When the HfN (100)/GaSe monolayer junction is calculated with r2SCAN+rVV10 (remark: the sheet didn't stay whole), the work per unit area to rigidly separate the interface is 1.90 J m-2, the interface distance d is 2.79 Å, the contact work function is 2.29 eV and the vacuum level shift on adding the 2D layer is 2.01 eV. When the V₃B₄ (110)/ZnSb₂O₆ (100) interface is calculated with r2SCAN+rVV10, the shortest film–substrate distance is 1.40 Å and the potential step due to the interface dipole is -1.39 eV. We ran r2SCAN+rVV10 on the NbSe₂ (0001)/TlF₃ (010) interface and found that its shortest film–substrate distance is 2.90 Å and its potential step due to the interface dipole is -1.84 eV. When Pbcn V2C(010) on P-3m1 HfTe2(0001) is calculated with r2SCAN+rVV10, the ideal work of separation is 1.34 J m-2, the shortest film–substrate distance is 2.66 Å and the contact potential Vc is -1.13 eV.